First-principles data

BEEF-vdW run on Sn3Ge2 (space group Imm2, No. 44), 2 GPa finished: average volume per atom = 30.8 Å3/atom
GGA-PBEsol run on GaAl2P3 (space group Imm2), at 2 GPa finished: lowest zone-center optical phonon frequency (negative if imaginary) = 109.8 cm⁻¹, directionally averaged lattice thermal conductivity κ_L at 300 K = 39.94 W m-1 K-1, orientation-averaged phonon thermal conductivity at 300 K for isotopically pure material = 40.79 W m-1 K-1
HSEsol run on WAg2Cu (space group I4/mmm, No. 139), keeping the WRh2Cu lattice finished: computed VBM–CBM gap = 0.00 eV
LDA run on Ru2Ni4Al3Ge3 (space group I4/mmm, No. 139) (remark: doubtful: it includes the strain energy of another functional's geometry) finished: mixing energy relative to RuNi2Al3 and RuNi2Ge3 in the P4/mmm structure = -25.75 meV/atom
vdW-DF2 run on MgSc2Zn (space group P4mm, No. 99) finished: ΔE_f = -0.15 eV per atom
GGA-PBEsol run on Sn3SiGe4 (space group Cm, No. 8), 1 GPa finished: average volume per atom = 26.3 Å3/atom
LDA run on LaPdHgGa2 (space group F222, No. 22) finished: average DOS within approximately ±0.4 eV of the Fermi level = 0.620 states/eV per atom
LDA run on HfTeH2 (space group R3m, No. 160) finished: ΔE_f = -0.69 eV per atom